Simulation summary

crystal  system  method  Ag-P bond length to the leaving ligand in the reactant [Å]  total WMBO to the leaving ligand  relaxed force constant of the breaking bond [N/m]  q_Bader(leaving ligand) in the reactant [e]  electronic dissociation energy to unrelaxed fragments [kJ/mol]
gas-phase reaction Ag(hfac)(PMe3) → Ag(hfac) + PMe3  hfac: hexafluoroacetylacetonato  PBE0-D3(BJ)  2.317  0.54  134  0.34  193